Formula & Case & Functional & Remark & Result \\
\hline
bare Si(100), with buckled dimers (p(2×2)) & P atom (bonded to 3 Cl, and to Si of the surface) of intact adsorbed PCl3, coverage 0.85 per nm² & PBEsol ΔSCF on r2SCAN+rVV10 geometries & its lab check passed, but had no case like this; at best metastable, as a reacted form is lower; less sure, as electrons probably drifted into a level that the hole pulls down & P 2p3/2 binding energy (referenced to the vacuum level of the adsorbate-free surface, calibrated to one measured line) 137.80 eV \\
amorphous In-Ga-Zn-O (In:Ga:Zn = 1:1:4) & O atom (bonded to 4 Zn; 3.29 Å from the defect) at interstitial H (charge -1; as H on metal; nearest metals Zn at 1.7 Å, In at 1.9 Å, Zn at 2.5 Å, In at 2.9 Å and Zn at 3.2 Å) & DFT (r2SCAN) & such values missed their lab check; a learned potential made the glass; usually not the lowest form at this charge & oxygen-17 quadrupolar coupling C_Q -1.15 MHz; electric field gradient asymmetry parameter 0.86 \\
Al(CH$_{2}$CHCH$_{2}$)I$_{2}$ on the Al/Ir-terminated (110) surface of IrAl & - & rev-vdW-DF2 & this method missed its lab check on binding energies & adsorption free energy in the harmonic approximation at 200 °C and 10 Pa -2.16 eV; adsorption free energy in the harmonic approximation at 300 °C and 10 Pa -1.84 eV; adsorption free energy in the harmonic approximation at 400 °C and 10 Pa -1.53 eV \\
perovskite-type PbHfO$_{3}$ & stress-free, space group R3c, pseudocubic axes a ≤ b ≤ c & DFT (LDA) & this method missed its lab check & unit cell parameter a 4.085 Å; lattice constant b 4.085 Å; unit-cell edge length c 4.085 Å; V$_{f}$.u. 68.18 Å3 \\